Simulation summary

ωB97M-V//ωB97X-D3(BJ) predicts that an intermediate of the gas-phase ligand exchange Zr(C2H5)Cl3 + Zn(C2H5)2 → Zr(C2H5)2Cl2 + Zn(C2H5)Cl (singlet, with both the old and the new bonds, off the path) (remark: not checked against measurements) has a ΔH_298 with respect to the isolated reactants of -47.2 kJ mol⁻¹.

PBE0-D3(BJ)//ωB97X-D3(BJ) predicts that the reactant complex of the gas-phase abstraction Ru(C2H5)Cp(CO)2 + Cl → Ru(CH3CH)Cp(CO)2 + HCl (doublet) (remark: not checked against measurements) has a ΔH_298 with respect to the isolated reactants of -90.3 kJ mol⁻¹.

PBE0-D3(BJ)//ωB97X-D3(BJ) predicts that the Ni(NH<sub>2</sub>)Cl···NH<sub>3</sub> precursor complex on the gas-phase protolysis pathway to Ni(NH<sub>2</sub>)<sub>2</sub> + HCl (triplet) (remark: not checked against measurements) has a ΔH_298 with respect to the isolated reactants of -98.3 kJ mol⁻¹.

PBE0-D3(BJ)//ωB97X-D3(BJ) gives the product complex of the gas-phase silylation Ni(CH2CHCH2)Cp + SiHCl3 → Ni(SiCl3)Cp + CH3CHCH2 (singlet) (remark: not checked against measurements) a ΔH_298 with respect to the isolated reactants of -105.9 kJ mol⁻¹.